Calculated properties

Mg5 Rh2 (P63/mmc, no. 194)
functional: GGA-PBEsol
magnetic moment per atom: 0.0 μB/atom

CaLaMnTaO6 (Pc)
functional: r2SCAN meta-GGA
magnetic moment per atom: 0.0 μB/atom

Cu2HgGeSeS3 (Cm)
functional: r2SCAN+rVV10
magnetic moment per atom: 0.0 μB/atom

KAg2PS4 (I-42m)
functional: r2SCAN+rVV10
magnetic moment per atom: 0.0 μB/atom

langbeinite-type Cs2Ca2Be3F12
functional: r2SCAN meta-GGA
magnetic moment per atom: 0.0 μB/atom

Ga1 Li1 S1 Te1 (Pna21, no. 33)
functional: r2SCAN+rVV10
magnetic moment per atom: 0.0 μB/atom

Mg1 Sn3 (Pm-3m, no. 221)
functional: GGA-PBEsol
magnetic moment per atom: 0.0 μB/atom

Er2Si2O7 (P21/c)
functional: r2SCAN meta-GGA
remark: 4f moments left out
magnetic moment per atom: 0.0 μB/atom

F1 Mn1 P1 Sr1 (P4/nmm, no. 129)
functional: r2SCAN meta-GGA
magnetic moment per atom: 0.0 μB/atom

Li4 Mg1 N6 Si2 Sr2 (C2/m, no. 12)
functional: r2SCAN meta-GGA
magnetic moment per atom: 0.0 μB/atom

Ga2 Mg2 Se3 Te2 (P-3m1, no. 164)
functional: rev-vdW-DF2
magnetic moment per atom: 0.0 μB/atom

Ce1 Cs1 Cu1 S3 (Cmcm, no. 63)
functional: r2SCAN+rVV10
magnetic moment per atom: 0.0 μB/atom

Mg3 O6 Os1 (R-3, no. 148)
functional: r2SCAN meta-GGA
magnetic moment per atom: 0.2 μB/atom

Ca1 Mo2 O4 (I-4m2, no. 119)
functional: r2SCANh
magnetic moment per atom: 0.0 μB/atom

Mg6 S1 Se5 (C2/m, no. 12)
functional: HSE06 hybrid DFT
magnetic moment per atom: 0.0 μB/atom

Y2AlTe (Cmcm)
functional: r2SCAN meta-GGA
magnetic moment per atom: 0.0 μB/atom

Ba1 Cu2 S4 Sn1 (P3121, no. 152)
functional: r2SCAN0
magnetic moment per atom: 0.0 μB/atom

orthorhombic perovskite SrOsO3
functional: r2SCAN meta-GGA
magnetic moment per atom: 0.4 μB/atom

Cu6 Sn5 Y3 (Immm, no. 71)
functional: r2SCAN meta-GGA
magnetic moment per atom: 0.0 μB/atom

Cs3 P2 (C2/c, no. 15)
functional: HSEsol
magnetic moment per atom: 0.2 μB/atom

Mg2IrSn (F-43m)
functional: r2SCAN meta-GGA
magnetic moment per atom: 0.0 μB/atom

Ca1 Ga10 O16 (R3m, no. 160)
functional: r2SCAN meta-GGA
magnetic moment per atom: 0.0 μB/atom

C1 N2 Zn1 (I-42d, no. 122)
functional: HSE06+D3
magnetic moment per atom: 0.0 μB/atom

Cu2 O4 Y1 (C2/c, no. 15)
functional: r2SCAN+U
magnetic moment per atom: 0.0 μB/atom

Ca2InPN4 (Pmn21)
functional: r2SCAN meta-GGA
magnetic moment per atom: 0.0 μB/atom

Au1 In3 O6 (P-1, no. 2)
functional: HSE06 hybrid DFT
magnetic moment per atom: 0.0 μB/atom

Bi8Te3 (R-3m)
functional: r2SCAN+D4
magnetic moment per atom: 0.0 μB/atom

Mg1 Nd2 Ni1 O6 (P21/c, no. 14)
functional: r2SCAN+U
remark: 4f moments left out
magnetic moment per atom: 0.0 μB/atom

Ge1 In1 Te1 (R-3m, no. 166)
functional: vdW-DF-cx
magnetic moment per atom: 0.0 μB/atom

Al1 Cu1 Hg2 S4 (I-4, no. 82)
functional: B3LYP
magnetic moment per atom: 0.0 μB/atom

Ce1 Pt3 Si1 (P4mm, no. 99)
functional: r2SCAN meta-GGA
remark: the magnetic order is undecided
magnetic moment per atom: 0.0 μB/atom

AgAlTe2 (Ibam)
functional: r2SCAN+rVV10
magnetic moment per atom: 0.0 μB/atom